Computed values

- wurtzite gallium(III) nitride, oxygen at the nitrogen position neighboring a gallium vacancy, charge -1, spin 1/2, about C1 symmetry, nucleus: Ga with 4 N at 1.95 to 1.96 Å, 3.49 Å from the atom with the most spin: r²SCAN on HSE06 geometries ⁶⁹Ga nuclear quadrupole coupling eQV_zz/h 2.27 MHz, spin density integrated over the atom's Voronoi cell -0.002 electrons